According to DFT-PBEsol, the band of the Si-O stretch of OH bonded to Si (mixed with the bend of OH bonded to Si; the lower in wavenumber of 2 such; one mode per cell) at the reacting site after the step Hf-O-H* + SiH3(NiPr2) → Hf-O-SiH3* + HNiPr2 (earlier: HfCl4 binds at O-H and loses Cl as HCl, then H2O replaces the grafted group's Cl with OH, releasing HCl (three times)) on SiO$_{2}$(101) (α-cristobalite, 4.9 single silanols/nm²) (1.6 nm² cell) (remark: such values missed their lab check in r2SCAN+rVV10; the product may have lower forms) has a harmonic frequency of 938 1/cm.
According to rev-vdW-DF2, the band of the in-plane vibration of H bonded to three Mo (mixed with the up-and-down vibration of H bonded to three Mo; the higher in wavenumber of 2 such; one mode per cell) at the reacting site before the step C5H5* + H* → CpH (earlier: CpH dissociates at a bond to H) on bare Mo(110) (1.1 nm² cell) (remark: such values missed their lab check in r2SCAN+rVV10) has a harmonic frequency of 821 1/cm.
At the r²SCAN+rVV10 level, the band of the Ga-O stretch of O bonded to Ga and Si (one mode per cell) at the reacting site before the step O-H* + O-SiH2(NHtBu)* → (O)2SiH2* + tBuNH2 (earlier: SiH2(NHtBu)2 binds at O-H and loses NHtBu as tBuNH2) on amorphous InGaZnO4 with 6.9 OH per nm² (1.2 nm² cell) (remark: such values missed their lab check in r2SCAN+rVV10; one small patch, and a learned potential made the glass) shows a harmonic frequency of 534 1/cm.
According to HSE06 at r²SCAN's lattice, a magnesium atom occupying a silicon lattice site (MgSi) in 4H-SiC (4H polytype, charge +1, C3v symmetry, local vibrational mode: the highest of 3, mostly of atoms other than the defect's Mg, 2-fold degenerate, in a phonon gap) (remark: its lab check passed, but had no case like this) has a harmonic vibrational frequency of 662 1/cm.
According to DFT-PBEsol, the band of the scissor of NH2 bonded to Hf and Si (3 modes per cell) at the reacting site after the step N-HfCl3* + N2H4 → N-HfCl2(NHNH2)* + HCl (earlier: HfCl4 binds at N-H and loses Cl as HCl) on (0001)-oriented β-Si$_{3}$N$_{4}$ with 6.0 NH$_{2}$ and 6.0 NH surface species per nm² (1.5 nm² cell) (remark: such values missed their lab check in r2SCAN+rVV10; the product may have lower forms) has an intensity-weighted average harmonic wavenumber of 1493 1/cm.